Within PBEsol (partly with r²SCAN force constants) + T-matrix and Boltzmann transport, C on O's site in monoclinic ZrO2 (P21/c) (threefold O site, charge -2, no free-carrier scattering, 1e20 defects/cm³, 300 K, relaxation-time approximation) (remark: the same calculation in r2SCAN missed its lab check on dopants that give free carriers; the defect's scattering is probably a little low; the host's anharmonic force constants fit less well than usual) is found to have a frequency at which the cumulative κ_L reaches 50% of its total of 2.7 THz and a phonon mean free path ℓ at which the normalised accumulated κ is 50% of 25 nm.